Simulation summary

crystal	system	functional	remark	result
a-GaZnO (Ga:Zn = 2:1)	Ga atom (bonded to 4 O; 3.96 Å from the defect) at an O vacancy with one H 3.4 Å away (charge +1; as H on metal; the missing O was bonded to 2 Ga and 1 Zn; the metals nearest to the vacant site are Ga at 1.7 Å, Ga at 2.0 Å, Zn at 2.1 Å, Ga at 3.3 Å and Zn at 3.4 Å)	r²SCAN	such values missed their lab check; a learned potential made the glass	nuclear quadrupole coupling constant C_Q of ⁷¹Ga 17.1 MHz; quadrupolar asymmetry 0.36
a-InGaO (In:Ga = 1:2)	Ga atom (bonded to 5 O at 1.86 to 2.06 Å) (the higher in coupling of 2 such), defect-free, quenched sample 8	LAK on r2SCAN geometries	such values missed their lab check; a learned potential made the glass	nuclear quadrupole coupling constant C_Q of ⁷¹Ga -10.1 MHz
amorphous Ga2O3	Ga atom (neighbours O at 1.82, 1.82, 1.85, 2.10 and 2.19 Å; nearest metal Ga at 2.94 Å; 2.52 Å from the defect) at interstitial H (charge +1; as a hydroxyl; nearest metals Ga at 2.5 Å, Ga at 2.5 Å, Ga at 2.6 Å, Ga at 2.8 Å and Ga at 2.8 Å)	HSE06 on r2SCAN geometries	such values missed their lab check; a learned potential made the glass	nuclear quadrupole coupling constant C_Q of ⁷¹Ga 30.5 MHz; quadrupolar asymmetry 0.55
amorphous phase of In-Ga-Zn-O with 1:3:2 cation stoichiometry	Ga atom (bonded to 4 O at 1.83 to 1.88 Å), defect-free, quenched sample 8	LAK on r2SCAN geometries	such values missed their lab check; a learned potential made the glass	nuclear quadrupole coupling constant C_Q of ⁷¹Ga 11.3 MHz
amorphous phase of In-Ga-Zn-O with 2:1:1 cation stoichiometry	Ga atom (bonded to 4 O; 3.70 Å from the defect) at interstitial H (charge +1; as a hydroxyl; nearest metals Zn at 2.6 Å, In at 2.7 Å, In at 3.0 Å, In at 3.0 Å and In at 3.0 Å)	LAK on r2SCAN geometries	such values missed their lab check; a learned potential made the glass; includes a lasting rearrangement of the glass; the sign means little, as η is near 1	nuclear quadrupole coupling constant C_Q of ⁷¹Ga 11.8 MHz
amorphous phase of In-Ga-Zn-O with 2:3:1 cation stoichiometry	Ga atom (bonded to 5 O; 3.83 Å from the defect) at an O vacancy with one H 2.5 Å away (charge -1; as H on metal; the missing O was bonded to 2 Ga and 1 Zn; the metals nearest to the vacant site are Ga at 1.4 Å, Zn at 1.6 Å, Ga at 2.9 Å, Ga at 3.4 Å and Zn at 3.4 Å)	HSE06 on r2SCAN geometries	such values missed their lab check; a learned potential made the glass; metals trap two of the electrons, and in HSE06 such forms are almost never as stable as charge +1	nuclear quadrupole coupling constant C_Q of ⁷¹Ga -12.5 MHz
a-GaZnO (Ga:Zn = 5:1)	Ga atom (with a share of the trapped electrons; neighbours O at 1.89, 1.89 and 1.91 Å; nearest metal Ga at 2.41 Å; 1.41 Å from the defect) at an O vacancy (charge 0; the missing O was bonded to 3 Ga and 1 Zn; nearest metals Ga at 1.4 Å, Ga at 1.8 Å, Zn at 2.6 Å, Ga at 2.8 Å and Ga at 3.5 Å)	HSE06 on r2SCAN geometries	such values missed their lab check; a learned potential made the glass; includes a lasting rearrangement of the glass	nuclear quadrupole coupling constant C_Q of ⁷¹Ga 24.5 MHz; quadrupolar asymmetry 0.28
a-GaZnO (Ga:Zn = 1:1)	Ga atom (bonded to 4 O; 3.45 Å from the defect) at an O vacancy (charge +2; the missing O was bonded to 1 Ga and 2 Zn; nearest metals Zn at 2.5 Å, Zn at 2.5 Å, Ga at 2.8 Å, Ga at 3.1 Å and Ga at 3.4 Å)	LAK on r2SCAN geometries	such values missed their lab check; a learned potential made the glass; includes a lasting rearrangement of the glass	nuclear quadrupole coupling constant C_Q of ⁷¹Ga 17.1 MHz
amorphous phase of In-Ga-Zn-O with 3:2:1 cation stoichiometry	Ga atom (bonded to 4 O; 3.55 Å from the defect) at an O vacancy (charge 0; the missing O was bonded to 1 In, 2 Ga and 1 Zn; nearest metals In at 1.6 Å, Ga at 1.6 Å, Ga at 2.7 Å, Zn at 3.1 Å and Ga at 3.2 Å)	HSE06 on r2SCAN geometries	such values missed their lab check; a learned potential made the glass; the structure isn't a minimum in HSE06	nuclear quadrupole coupling constant C_Q of ⁷¹Ga 8.5 MHz
a-InGaO (In:Ga = 2:1)	Ga atom (bonded to 6 O at 1.90 to 2.03 Å), defect-free, quenched sample 3	LAK on r2SCAN geometries	such values missed their lab check; a learned potential made the glass	nuclear quadrupole coupling constant C_Q of ⁷¹Ga -10.6 MHz
a-InGaO (In:Ga = 1:1)	Ga atom (bonded to 5 O; to 4 O without the defect; 3.14 Å from the defect) at interstitial H (charge -1; as a hydroxyl; nearest metals In at 2.4 Å, Ga at 2.6 Å, In at 2.8 Å, Ga at 3.1 Å and Ga at 3.3 Å)	r²SCAN	such values missed their lab check; a learned potential made the glass; metals trap two of the electrons, and in HSE06 such forms are almost never as stable as charge +1	nuclear quadrupole coupling constant C_Q of ⁷¹Ga 20.5 MHz; quadrupolar asymmetry 0.27
amorphous InGaZnO4	Ga atom (bonded to 4 O; 3.79 Å from the defect) at an O vacancy with one H 4.0 Å away (charge -1; as H on metal; the missing O was bonded to 1 In, 1 Ga and 1 Zn; the metals nearest to the vacant site are Ga at 1.4 Å, In at 1.7 Å, Zn at 2.2 Å, Zn at 3.3 Å and In at 3.5 Å)	r²SCAN	such values missed their lab check; a learned potential made the glass; metals trap two of the electrons, and in HSE06 such forms are almost never as stable as charge +1	nuclear quadrupole coupling constant C_Q of ⁷¹Ga -9.3 MHz; quadrupolar asymmetry 0.64
amorphous In-Ga-Zn oxide (In:Ga:Zn = 1:4:1)	Ga atom (bonded to 6 O at 1.92 to 2.26 Å), defect-free, quenched sample 8	LAK on r2SCAN geometries	such values missed their lab check; a learned potential made the glass	nuclear quadrupole coupling constant C_Q of ⁷¹Ga 20.9 MHz
amorphous phase of In-Ga-Zn-O with 2:1:2 cation stoichiometry	Ga atom (bonded to 4 O; 3.24 Å from the defect) at an O vacancy with one H 3.5 Å away (charge -1; as H on metal; the missing O was bonded to 1 In, 1 Ga and 1 Zn; the metals nearest to the vacant site are Zn at 1.7 Å, In at 1.9 Å, In at 2.4 Å, Zn at 3.3 Å and In at 3.4 Å)	HSE06 on r2SCAN geometries	such values missed their lab check; a learned potential made the glass; it may ionize in a larger cell; metals trap two of the electrons, and in HSE06 such forms are almost never as stable as charge +1	nuclear quadrupole coupling constant C_Q of ⁷¹Ga -13.4 MHz
a-GaZnO (Ga:Zn = 1:2)	Ga atom (bonded to 4 O; 3.00 Å from the defect) at an O vacancy with one H 3.8 Å away (charge -1; as H on metal; the missing O was bonded to 2 Ga and 1 Zn; the metals nearest to the vacant site are Zn at 1.7 Å, Ga at 1.8 Å, Zn at 2.1 Å, Zn at 2.4 Å and Zn at 2.8 Å)	HSE06 on r2SCAN geometries	such values missed their lab check; a learned potential made the glass; metals trap two of the electrons, and in HSE06 such forms are almost never as stable as charge +1	nuclear quadrupole coupling constant C_Q of ⁷¹Ga 29.0 MHz
amorphous phase of In-Ga-Zn-O with 1:2:1 cation stoichiometry	Ga atom (bonded to 4 O; to 5 O without the defect; 3.40 Å from the defect) at interstitial H (charge -1; as H on metal; nearest metals In at 1.7 Å, Ga at 1.8 Å, Ga at 2.5 Å, Zn at 3.1 Å and Ga at 3.4 Å)	LAK on r2SCAN geometries	such values missed their lab check; a learned potential made the glass; usually not the lowest form at this charge; includes a lasting rearrangement of the glass	nuclear quadrupole coupling constant C_Q of ⁷¹Ga 18.4 MHz
amorphous phase of In-Ga-Zn-O with 1:3:6 cation stoichiometry	Ga atom (bonded to 4 O at 1.83 to 1.87 Å), defect-free, quenched sample 8	r2SCAN with semicore states	such values missed their lab check; a learned potential made the glass	nuclear quadrupole coupling constant C_Q of ⁷¹Ga 15.2 MHz
amorphous phase of In-Ga-Zn-O with 5:1:6 cation stoichiometry	Ga atom (bonded to 5 O; to 4 O without the defect; 3.46 Å from the defect) at an O vacancy holding one H (charge -1; as H on metal; the missing O was bonded to 4 Zn; nearest metals Zn at 1.8 Å, Zn at 1.9 Å, Zn at 2.1 Å, Zn at 2.1 Å and Ga at 3.5 Å)	r²SCAN	such values missed their lab check; a learned potential made the glass; it may ionize in a larger cell; metals trap two of the electrons, and in HSE06 such forms are almost never as stable as charge +1	nuclear quadrupole coupling constant C_Q of ⁷¹Ga -11.5 MHz; quadrupolar asymmetry 0.56
amorphous phase of In-Ga-Zn-O with 10:1:1 cation stoichiometry	Ga atom (bonded to 5 O; 1.35 Å from the defect) at an O vacancy (charge +2; the missing O was bonded to 2 In and 1 Ga; nearest metals Ga at 1.3 Å, In at 2.4 Å, In at 2.5 Å, Zn at 2.9 Å and In at 3.3 Å)	r²SCAN	such values missed their lab check; a learned potential made the glass; includes a lasting rearrangement of the glass	nuclear quadrupole coupling constant C_Q of ⁷¹Ga -19.5 MHz; quadrupolar asymmetry 0.81
amorphous In-Ga oxide (In:Ga = 1:5)	Ga atom (bonded to 4 O; 3.89 Å from the defect) at an O vacancy (charge +2; the missing O was bonded to 2 In and 2 Ga; nearest metals Ga at 1.7 Å, Ga at 2.2 Å, In at 2.5 Å, In at 2.9 Å and Ga at 3.1 Å)	HSE06 on r2SCAN geometries	such values missed their lab check; a learned potential made the glass; includes a lasting rearrangement of the glass	nuclear quadrupole coupling constant C_Q of ⁷¹Ga 20.2 MHz
a-InGaO (In:Ga = 3:1)	Ga atom (bonded to 4 O; 2.83 Å from the defect) at an O vacancy holding one H (charge +1; as H on metal; the missing O was bonded to 3 In; nearest metals In at 2.2 Å, In at 2.5 Å, In at 2.6 Å, In at 2.8 Å and Ga at 3.0 Å)	r²SCAN	such values missed their lab check; a learned potential made the glass	nuclear quadrupole coupling constant C_Q of ⁷¹Ga -7.9 MHz; quadrupolar asymmetry 0.66
amorphous phase of In-Ga-Zn-O with 5:1:3 cation stoichiometry	Ga atom (bonded to 5 O; 3.05 Å from the defect) at interstitial H (charge -1; as a hydroxyl; nearest metals Zn at 2.5 Å, Zn at 2.8 Å, In at 2.8 Å, In at 2.8 Å and Zn at 2.8 Å)	LAK on r2SCAN geometries	such values missed their lab check; a learned potential made the glass; it may ionize in a larger cell; metals trap two of the electrons, and in HSE06 such forms are almost never as stable as charge +1; includes a lasting rearrangement of the glass	nuclear quadrupole coupling constant C_Q of ⁷¹Ga -14.1 MHz